crystal	symmetry	system	method	remark	result
RbIF	-	(101) surface slab, slab thickness of about 8 Å, indexed in the ordered cell, Rb atoms nearest the surface replaced with Cs	HSE	-	VBM depth below vacuum 4.85 eV
Ir2FeMg(110) surface	Fm-3m, No. 225	thickness t = 8.5 Å	PBEsol+DMFT	-	maximum long-time d-shell magnetic moment in the paramagnetic phase 2.631 μ_B; maximum equal-time d-shell moment 2.849 μ_B
YLaAsSb	R3m, No. 160	neutral Sb self-interstitial, cell size N_atoms = 28	BEEF-vdW	-	mean density of states in a window of roughly ±0.4 eV centred on EF 0.271 states/eV per atom
Ba3IrO6	C2/m	(010) surface, 9.0 Å film	r²SCAN	not the ground state	mean NN distance 2.136 Å; shortest interatomic distance d_min 1.860 Å
AgScTe2(001) surface	P-421m, No. 113	thickness t = 13.7 Å	GGA-PBEsol	-	CBM depth below vacuum 4.21 eV
Mo2VO6	P42/mnm	-	GGA-PBEsol	doubtful	second-order elastic constant C44 134.8 GPa; ν_VRH 0.298; vL (polycrystal) 8.592 km s⁻¹; polycrystalline transverse sound velocity 4.609 km s⁻¹; θD from elastic constants 701.3 K
Ti2Hf3S4Se6	-	neutral Hf on the Ti site (next to 4 S and 2 Se) in a sheet, cell size N_atoms = 30	r²SCAN	-	z_max − z_min of the atomic positions 3.248 Å; mean outward relaxation of the nearest neighbours around the defect 0.080 Å; maximum host-atom displacement Δr_max 0.097 Å
Ca2Rh	I4/mcm	neutral Ca vacancy, 24-atom cell	r²SCAN	-	mean density of states in a window of roughly ±0.4 eV centred on EF 0.573 states/eV per atom